Q: What does DFT-r2SCAN give for CaAgBiS₃ (space group #11)?
A: The normalized first moment of the occupied S 3p projected density of states about the VBM is -2.55 eV.

Q: What does DFT-r2SCAN give for BaYPd₂P₂ (space group #164)?
A: The CIELAB lightness is 74, the CIELAB a* is -7, the yellowness (b*) is 19 and the C* (CIELAB color) is 20.

Task: estimate the DFT-r2SCAN result for Pd₂Al₁₃ (space group #2).
Answer: elastic constant C11 164 GPa, elastic constant C12 80.7 GPa, elastic constant C13 72.4 GPa, elastic constant C22 166 GPa, elastic constant C23 70.6 GPa and elastic constant C33 185 GPa

Q: What does DFT-r2SCAN give for La₂AlSi (space group #38)?
A: The minimum aluminum–silicon bond distance d_min is 2.57 angstrom, the minimum lanthanum–silicon bond distance d_min is 3.22 angstrom and the minimum lanthanum–aluminum bond distance d_min is 3.24 angstrom.

Task: estimate the DFT-r2SCAN result for Cu₂PuO₂(PO₄)₂ (space group #12).
Answer: magnetic moment per atom 0.0 μ_B/atom

Q: What does DFT-r2SCAN give for Pt₈As (space group #139) (remark: metallic, and in good metals electrons carry most of the heat)?
A: The Pugh's ductility index (B/G) is 5.01, the P-wave velocity VP is 4.00 km/s, the transverse wave speed cT is 1.59 km/s, the average sound velocity is 1.80 km/s, the θD is 215 K and the κL,min is 0.64 W m-1 K-1.

Q: What does r²SCAN+U give for NaPuMo2O8 (space group I-4)?
A: The spontaneous magnetization is 0.37 T.

Task: estimate the r²SCAN+rVV10 result for Rb₃Ca₂CuCl₉ (space group #12).
Answer: Cu magnetic moment 0.63 μB

Task: estimate the r²SCAN+U result for Cr₂ZrTaO₈ (space group #65).
Answer: reflectivity (450 nm) 18 %, reflectivity (550 nm) 15 %, reflectivity (633 nm) 13 % and reflectivity (650 nm) 13 %

Task: estimate the DFT-r2SCAN result for CdB₅O₇F₃ (space group #36).
Answer: n(Cd 4d) per atom summed over filled states 10, normalized first moment of the occupied Cd 4d projected density of states about the VBM -5.84 eV, n(B 2p) per atom summed over filled states 1.0, normalized first moment of the occupied B 2p projected density of states about the VBM -5.21 eV, n(O 2p) per atom summed over filled states 4.9 and normalized first moment of the occupied O 2p projected density of states about the VBM -3.05 eV

Task: estimate the r²SCAN+U result for TlAgPuCl₆ (space group #163).
Answer: ΔHf -1.6 eV/atom

Task: estimate the r²SCAN+U result for Ni₃VSb₂(PO₄)₆ (space group #146).
Answer: magnitude of the spin contribution to the nickel magnetic moment in the presence of SOC 1.72 μB